{"formula": "IrPt4Ni7", "sg": "P-3m1", "xc": "DFT-LDA", "density of states within about 0.4 eV of the Fermi level [states/eV per atom]": 1.513, "spin polarisation near the Fermi level [%]": -40.70, "largest spin moment on one atom [μB]": 0.750}